First-principles data

Calculations on Tc2OBr2Cl4 in No. 12 (element: Tc) with r2SCAN+U (U by linear response) yield a r²SCAN+U bandgap Eg (U from r²SCAN linear response, no V) of 1.17 eV.
Calculations on LiHgIn3Bi4 in P-43m with r2SCAN+rVV10 yield a mass density of 7.48 g/cm3, a decomposition energy ΔEd (compound minus competing phases) of 38 meV atom⁻¹, an atomization energy per atom of 2.36 eV/atom and a DOS at the Fermi level of 0.06 per eV per atom.